Simulation summary

With r²SCAN0, we obtain for Bi2GeSnTe5 [R3m, No. 160] (+0.8% axial strain in the [1-100] direction) a calculated smallest direct gap of 0.957 eV. Calculations on Co3NiSnY [P2/m, No. 10] with r2SCAN yield a density of 7.838 g/cm³, a mean distance to the nearest neighbour of 2.506 Å, a lattice constant a of 5.013 Å, a lattice constant b of 4.056 Å, a lattice constant c of 5.205 Å and a β of the conventional cell of 117.5 °.